Simulation summary

r²SCAN+rVV10 predicts that the etch step (*O)SiF3 + HF(g) → *OH + SiF4(g) (HF breaking the last Si-O back bond; once the site has reacted with 1 HF) on amorphous SiO2 surface with 4.1 fluorine atoms per square nanometer (at the Si that starts bonded to F at 1.56, F at 1.57, F at 1.57 and O at 1.61 Å, whose 1.61 Å bond breaks, 1.45 nm² cell) (remark: one edge is a state of the slab's back; one patch of a glass that a learned potential made; one site of one small amorphous model; the surface is metastable, as it has a lower form) has a highest occupied level of the slab (before the step, relative to vacuum) of -8.87 eV, a lowest unoccupied level of the slab (before the step, relative to vacuum) of -2.41 eV and a highest occupied level of the slab (after the step, with any gaseous product gone, relative to vacuum) of -8.94 eV.

r²SCAN+rVV10 predicts that the etch step (*Si)2(*SiH)SiCl + HF(g) → (*Si)2SiClF + *SiH2 (HF breaking the Si-Si dimer bond) on Si(100)-(2×1), with one H on each dimer atom (1.18 nm² cell) (remark: its k-points omit Γ, so the gap may be too wide) has a highest occupied level of the slab (before the step, relative to vacuum) of -5.46 eV and a lowest unoccupied level of the slab (before the step, relative to vacuum) of -3.78 eV.